Calculated properties

Within DFT-r2SCAN, orthorhombic Ga7 In1 Mg3 (Cmcm, No. 63) is found to have a reflectance dip wavelength of 610 nm and a reflectivity at the dip of 73 %.
monoclinic Cu1 La2 Ru1 (P21/m, No. 11) was studied in DFT-r2SCAN, where its CIELAB lightness equals 82, its color coordinate a* equals -1, its color parameter b* equals -1 and its C* (CIELAB color) equals 1.
Within DFT-HSE06, tetragonal Br2 Np1 O2 (I4/mmm, No. 139) is found to have a theoretical band gap of 1.90 eV.
Cu6SnGe (P-6m2) was studied in DFT-r2SCAN, where its V_zz(Ge) equals -1.39 ×10²¹ V/m², its η of the EFG at Ge equals 0.00, its modulus of the germanium nuclear quadrupole coupling e²Qq/h equals 6.60 MHz and its position of the highest-frequency peak in the germanium NQR spectrum equals 1.10 MHz.
Within DFT-HSE06, trigonal Gd1 Ge1 O6 Sb1 (P312, No. 149) is found to have a theoretical lowest direct bandgap of 5.66 eV and a theoretical band gap including spin-orbit coupling of 5.43 eV.
Within DFT-r2SCAN, tetragonal B2 Ga1 Mg2 Rh5 (P4/mbm, No. 127) is found to have a worst-axis ρ_0λ of 26.4 ×10⁻¹⁶ Ω m².
Within DFT-HSE06, monoclinic As1 Ga1 Pd2 (P21/c, No. 14) is found to have a theoretical band gap of 0.00 eV.
Within DFT-r2SCAN, TlBa2(OH)7 (C2/c) is found to have an elastic stiffness constant C44 of 12.9 GPa, an elastic stiffness constant C55 of 25.2 GPa, an elastic stiffness constant C66 of 17.2 GPa, an elastic stiffness constant C15 of 1.7 GPa, an elastic stiffness constant C25 of -6.4 GPa and an elastic stiffness constant C35 of 4.4 GPa.
Within r2SCAN+U+rVV10, monoclinic Cl5 Mn1 Np1 (C2/c, No. 15) is found to have an electron density-of-states effective mass of 19 m_e, an effective density of states in the conduction band at 300 K of 2.1e+21 cm^-3, a CB1–CB2 separation within the CBM spin channel of 0.00 eV, a separation between E_c↑ and E_c↓ of 0.80 eV, an effective hole mass of 4.4 m_e and a hole DOS mass m_dh of 6.6 m_e.
Within DFT-r2SCAN, orthorhombic Ta1 Ti3 Zn2 (Pmmm, No. 47) is found to have a magnetic moment per atom of 0.00 μB/atom.
Within DFT-HSE06, monoclinic Mo1 O5 Si1 Sr1 (C2/c, No. 15) is found to have a theoretical lowest direct bandgap of 1.30 eV.
Within DFT-r2SCAN, tetragonal Mg2 Rh1 Sr1 Zn1 (P4/mmm, No. 123) is found to have a modulus of the zinc nuclear quadrupole coupling e²Qq/h of 33.9 MHz and a position of the highest-frequency peak in the zinc NQR spectrum of 10.2 MHz.